Computed values

When LaMnPtGe$_{2}$ in I$\bar{4}$m2, no. 119 (-3% isotropic strain within the (001) plane) is calculated with GGA-PBEsol, the ε$_{⊥}$ (normal to the (001) plane) is 3.153 %.

We ran GGA-PBEsol on BaVMnP$_{2}$ in I$\bar{4}$m2, no. 119 (-0.75% isotropic strain within the (001) plane) (remark: doubtful) and found that its ε$_{⊥}$ (normal to the (001) plane) is 0.733 %.

When GaAlSe$_{2}$ in I4/mcm, no. 140 (+1% isotropic strain within the (001) plane) is calculated with HSE, the ε$_{⊥}$ (normal to the (001) plane) is -0.316 %.

When BaLaMn$_{2}$S$_{5}$ in P4/mmm, no. 123 (+0.75% isotropic strain within the (001) plane) is calculated with GGA-PBEsol, the ε$_{⊥}$ (normal to the (001) plane) is -0.412 %.